Formula, System, Functional, Remark, Shortest O_ads–Si_surf bond distance [Å]
"iPrOH adsorbed on bare NiSi(010), in the setting Pnma, whose b is the shortest axis", molecularly adsorbed at 0.89 per nm², vdW-DF2, "the thin slab distorts; the surface is metastable, as it has a lower form", 1.96